Simulation summary

Q: What does PBEsol ΔSCF on r2SCAN+rVV10 geometries give for a surface O atom (bonded to 3 Hf, and to Si of the adsorbate; 0.9 Å below the adsorbate-free surface's top heavy atom) beside intact adsorbed SiH2(NEt2)2 on hydroxylated monoclinic HfO2(-111) surface (2.3 terminal OH/nm², 2.3 bridging OH/nm²) (coverage 0.57 per nm²) (remark: its lab check passed, but had no case like this)?
A: The O 1s BE (vs. E_vac of the adsorbate-free surface, one-point calibration to experiment) is 536.13 eV and the O 1s binding energy shift relative to the substrate peak is 0.78 eV.